Computed values

MgCa4Sr(110) surface (P4/mmm, no. 123), film thickness 8.5 Å
functional: DFT-r2SCAN
surface energy: 0.5 J/m2

Zr2Sc2N3(001) surface (C2/m, no. 12), film thickness 16.3 Å
functional: HISS+SOC
remark: doubtful: it includes the strain energy of another functional's geometry
surface energy: 2.1 J/m2